Simulation summary

4H-SiC [P63mc], S on Si's site, 4H polytype, charge -2, C1 symmetry
functional: PBEsol at r2SCAN's lattice
average distance between the defect S atom and 2 neighboring C atoms: 1.895 Å